First-principles data

When V2MoCu in P4/mmm, tetragonal is calculated with DFT (PBEsol), the formation energy is 0.06 eV/atom.

We ran HSE06 hybrid DFT on Fe7Al2 in P-3m1, trigonal and found that its formation energy is -0.14 eV/atom.

We ran r2SCAN meta-GGA on Cs2Pt3Se4 in Fmmm and found that its formation energy is -0.84 eV/atom.

When Zr3Ti6CN2 in C2/m is calculated with AM05, the formation energy is -0.95 eV/atom.

We ran MS1 on NaLiPd3O4 in Imm2, orthorhombic and found that its formation energy is -1.02 eV/atom.

When Bi2Te2O7 in C2/m, monoclinic is calculated with DFT (PBEsol), the formation energy is -1.16 eV/atom.

When YNiMnZn in R3m, rhombohedral is calculated with SevenNet-l3i5 (machine-learned potential) (remark: doubtful: it relaxed to a cell whose proportions differ from the given one's by over 8%), the formation energy is -0.19 eV/atom.

We ran DFT (PBEsol) on Ca2CdAsSb in Cmc21, orthorhombic and found that its formation energy is -0.88 eV/atom.

We ran LAK on Sc3AuGa3Si2 in P-62m and found that its formation energy is -0.55 eV/atom.

When TaNbRu4Ni2 in I4/mmm, tetragonal is calculated with optB86b-vdW, the formation energy is -0.22 eV/atom.

We ran DFT (PBEsol) on MgCd6Se5Te2 in R3m, rhombohedral and found that its formation energy is -0.57 eV/atom.

We ran r2SCAN+D3(BJ) on As5P3 in P1, triclinic and found that its formation energy is 0.04 eV/atom.

We ran r2SCAN+D3(BJ) on Ga2TaAsO8 in Cmmm, orthorhombic and found that its formation energy is -2.13 eV/atom.

We ran HSE06 hybrid DFT on BaSrSn in P4/nmm, tetragonal (remark: doubtful: it includes the strain energy of another functional's geometry) and found that its formation energy is -0.68 eV/atom.

We ran AM05 on LaAs2 in P21/m, monoclinic and found that its formation energy is -1.01 eV/atom.

We ran rVV10 on Hg4BrCl5I2 in Fmm2, orthorhombic and found that its formation energy is -0.65 eV/atom.

When CaAlSi in I41md is calculated with SevenNet-l3i5 (machine-learned potential), the formation energy is -0.39 eV/atom.

When Rb2Ca2PAs in P4mm is calculated with HSE06 hybrid DFT, the formation energy is -0.90 eV/atom.

We ran BEEF-vdW on Hf2Ge in I4/mcm, tetragonal and found that its formation energy is -0.63 eV/atom.

When Ti3Ru2Au in P4/mmm, tetragonal is calculated with optB88-vdW (remark: doubtful: it includes the strain energy of another functional's geometry), the formation energy is -0.61 eV/atom.

When Na2Ag2SeTe in P-6m2, hexagonal is calculated with PET-OMAD-S (machine-learned potential), the formation energy is -0.50 eV/atom.

When Ta2WTiC4 in Cmmm, orthorhombic is calculated with DFT (PBEsol), the formation energy is -0.60 eV/atom.

When Ti2TaVC4 in R-3m, rhombohedral is calculated with HSE06 hybrid DFT, the formation energy is -0.86 eV/atom.

When CaLu2AlO in P4/mmm, tetragonal is calculated with HSE06 hybrid DFT, the formation energy is -1.29 eV/atom.